First-principles data

| crystal | space group | system | functional | remark | result |
|---|---|---|---|---|---|
| alpha-alumina | - | La–H defect pair (La_Al–H_i), charge state -1 | r2SCAN meta-GGA | such values missed their lab check, which had only other elements | initial-state Al 2p binding-energy shift from the perfect crystal (one atom 2.1 Å from the defect's centre) -0.25 eV; initial-state Al 2p binding-energy shift from the perfect crystal (one atom 2.5 Å from the defect's centre) -0.34 eV; initial-state Al 2p binding-energy shift from the perfect crystal (mean over 2 atoms 2.6 Å from the defect's centre) -0.43 eV; initial-state Al 2p binding-energy shift from the perfect crystal (one atom 3.3 Å from the defect's centre) -0.66 eV |
| w-AlN:Sc with Sc at 8.33% of cation sites | - | (0001) film, -2% epitaxial strain, one Al44Sc4N48 SQS supercell, single-domain state | DFT-LDA | not checked against measurements | piezoelectric constant e33 1.43 C/m²; piezoelectric constant e31 -0.79 C/m²; piezoelectric constant e15 -0.49 C/m²; piezoelectric constant e31,f of a clamped film -1.28 C/m² |
| tantalum nitride | No. 187 | self-supporting film (orientation (11-20), thickness 0.44 nm), 3 ML thick | PBEsol on rescaled r²SCAN geometries | this method missed its lab check on elements' work functions | work function 4.40 eV |
| methyl-terminated amorphous SiO2 with residual OH (2.8 Si-CH3 and 1.4 OH per nm²), a model of SiOCH | - | reaction O-[C3H9Si]* + RuCpEt(CO)2 → O-Ru(C5H5)(CO)2* + [C3H9Si]Et (RuCpEt(CO)2 = dicarbonyl(cyclopentadienyl)(ethyl)ruthenium) at a full inhibitor layer of (dimethylamino)trimethylsilane (bound by SiMe3(NMe2) + H* → SiC3H9* + C2H7N; 0.7 per nm²), 1.45 nm² slab cell, gas phase at 10 Pa | transition-state theory on r²SCAN+rVV10 | not checked against measurements; a higher saddle may lie on the way; a spectator ligand has slipped on or left its metal; one patch of a glass that a learned potential made; the slab may have a lower form; with estimated vibrations | log10 of the prefactor of the reaction from the adsorbed state in s⁻¹ (250 °C) 12.4; log10 of the rate constant of the reaction from the adsorbed state in s⁻¹ (250 °C) -22.1 |
| polar orthorhombic (Pca21) ZrO2 with La on 12.5% of the cation sites and compensating vacancies on 3.12% of the O sites, with the dopants filling adjacent cation planes in turn, normal to the polar phase's b axis | - | homogeneous switching, Pca2_1 → Pbcm → Pca2_1 with O crossing the cation planes, stress-free Zr28La4O62 cell | HSE06 on r²SCAN+rVV10 geometries | not checked against measurements; includes an atom's hop to another site | switching barrier 136.5 meV per formula unit |
| Cl loss from adsorbed MoO(NH)Cl4 to give MoO(NH)Cl3* and Cl* on β-Mo2N(001) with Mo/N termination | - | - | r²SCAN+rVV10//rev-vdW-DF2 | the same calculation in rev-vdW-DF2 missed its lab check | activation barrier from the adsorbed reactant 0.03 eV |
| an isolated pair of neutral F and Lu atoms | - | lowest electronic state found, relative to the separate atoms | scalar-relativistic CCSD(T) | not checked against measurements | interaction energy (0.5 Å apart) 925.3 eV; interaction energy (0.6 Å apart) 502.2 eV; interaction energy (0.7 Å apart) 277.4 eV; interaction energy (0.8 Å apart) 156.9 eV; interaction energy (0.9 Å apart) 91.17 eV; interaction energy (1 Å apart) 53.50 eV |
| CH2CC adsorbed on CoSi(100) exposing both Co and Si atoms | - | - | r²SCAN+rVV10//rev-vdW-DF2 | the same calculation in rev-vdW-DF2 missed its lab check; the slab's lower magnetic state isn't used | formation energy (against CH4(g) and H2(g)) 4.55 eV |
| w-GaN:Gd with Gd at 16.7% of cation sites | - | 0 GPa, one Ga40Gd8N48 quasirandom supercell, spatially uniform +P to −P switching through P6_3/mmc | r2SCAN meta-GGA | - | spontaneous polarization (half the charge switched along c) 120.2 μC/cm² |
| Cu2LiGe | No. 225 | - | r²SCAN + SOC | not checked against measurements | Fermi surface area summed over both spins 32.8 Å⁻²; mean Fermi velocity 11.3 ×10⁵ m/s; density of states at the Fermi level 0.226 states/(eV atom) |
| amorphous mixed oxide of indium, gallium and zinc in the atomic proportions 2:1:1 | - | Zn atom (bonded to 4 O and 1 H; to 5 O without the defect; 2.08 Å from the defect) at an O vacancy holding two H (charge +2; as one H on metal and a hydroxyl; the missing O was bonded to 2 Ga and 1 Zn; nearest metals Ga at 1.8 Å, Ga at 1.9 Å, Zn at 2.1 Å, Ga at 2.5 Å and Ga at 3.7 Å) | r2SCAN meta-GGA | not checked against measurements; a learned potential made the glass; without the cell's charged background, about 0.2 eV higher per unit of positive charge; with the core hole its sign may differ | initial-state Zn 1s binding-energy shift (relative to its element's mean in the defect-free film) 0.94 eV; initial-state Zn 1s binding-energy shift (relative to the same atom without the defect) 0.66 eV |
| gaseous Pt(CH3)2(CO)2 | - | p = 10 Pa, p(N2) = 100 Pa | unimolecular rate theory on ωB97M(2)//PBE0-D3(BJ) | the same calculation in ωB97M-V missed its lab check on main-group rates | log10 of an upper bound on the total one-step unimolecular decomposition rate in s⁻¹ (100 °C) -2.4; log10 of an upper bound on the total one-step unimolecular decomposition rate in s⁻¹ (200 °C) 1.6; log10 of an upper bound on the total one-step unimolecular decomposition rate in s⁻¹ (300 °C) 3.7; log10 of an upper bound on the total one-step unimolecular decomposition rate in s⁻¹ (400 °C) 4.8; temperature at which an upper bound on the total one-step unimolecular decomposition rate reaches 0.01 s⁻¹ 105 °C |
| bare Cu(111) | - | reaction [C5H7O2]* + Hf(MeCp)2Me(OMe) → Me* + [C5H7O2]Hf(MeCp)2(OMe)* (Hf(MeCp)2Me(OMe) = methoxo(methyl)bis(methylcyclopentadienyl)hafnium) at a full inhibitor layer of acetylacetone (enol) (bound by Hacac → C5H7O2* + ½ H2; 2.7 per nm²), 1.48 nm² cell, gas at 10 Pa | transition-state theory on rev-vdW-DF2//r²SCAN+rVV10 | not checked against measurements; a product has no bond to the surface, and might desorb; from a constrained structure, not a true saddle; the true top may be higher; with estimated vibrations | log10 of the net rate per site in s⁻¹, ignoring competing reactions (150 °C) -10.1; log10 of the net rate per site in s⁻¹, ignoring competing reactions (250 °C) -8.8; log10 of the net rate per site in s⁻¹, ignoring competing reactions (350 °C) -7.9 |
| low-density amorphous structure of InGaZnO4 at 4.75 grams per cubic centimetre | - | Zn atom (bonded to 3 O at 1.86 to 1.87 Å), defect-free quenched configuration #1 | HSE06 on r²SCAN geometries | such values missed their lab check; a learned potential made the glass | quadrupole coupling C_Q of ⁶⁷Zn 58.2 MHz |
| gas-phase reaction HfCpCl3 + cyclo[OSiH2OSiH2OSiH2] → Hf(OSiH2OSiH2OSiH2(cyclo[CHCHCHCHCH]))Cl3 | - | second reactant: a molecular model of a siloxane ring of three Si; surface modeled: silica | ωB97X-D3(BJ) | - | Hf-C distance (reacting bond in the first reactant) 2.47 Å; Hf-C Mayer bond order (reacting bond in the first reactant) 1.82; Hirshfeld charge on the Hf in the first reactant 0.56 e; Si-O distance (reacting bond in the second reactant) 1.64 Å; Si-O Mayer bond order (reacting bond in the second reactant) 1.11; Hirshfeld charge on the Si at the reaction site in the second reactant 0.51 e |
| bare Rh(111) | - | C atom (bonded to H, N and C, and to Rh of the surface; one of 2 alike) of intact adsorbed pyridine, coverage 1.01 per nm² | PBEsol ΔSCF on r²SCAN+rVV10 geometries | its lab check passed, but had no case like this | core-level C 1s binding energy (from the Fermi level, calibrated to one measured line) 284.88 eV |